DFT results

According to HSE06, a CsGeSbBr6(11-20) slab (P312, #149) (10.8-Å-thick slab) has an electron affinity of 3.6 eV.